First-principles data

crystal & space group & theory & remark & result \\
\hline
Co$_{2}$Ni$_{3}$In & P$\bar{3}$m1, no. 164 & r2SCAN meta-GGA & the magnetic order is undecided & highest magnetic moment on any atom 2.14 μ_B; saturation magnetization 0.78 T; magnitude of the spin polarisation P at the Fermi energy 49 %; energy change from FM to the most stable non-FM ordering 0.0 meV per magnetic atom \\
NiMoO3 & P1 & r²SCAN+U & - & highest magnetic moment on any atom 1.64 μ_B; saturation magnetization 0.00 T; energy change from FM to the most stable non-FM ordering -32 meV per magnetic atom \\
L12 NiPt$_{3}$ & - & r2SCAN meta-GGA & - & highest magnetic moment on any atom 1.08 μ_B; saturation magnetization 0.00 T; magnitude of the spin polarisation P at the Fermi energy 0.00 %; energy change from FM to the most stable non-FM ordering -24 meV per magnetic atom \\
ZrFe$_{2}$Cu & P$\bar{4}$m2, no. 115 & r2SCAN meta-GGA & the magnetic order is undecided & highest magnetic moment on any atom 3.11 μ_B; saturation magnetization 0.80 T; magnitude of the spin polarisation P at the Fermi energy 9 %; energy change from FM to the most stable non-FM ordering 1 meV per magnetic atom \\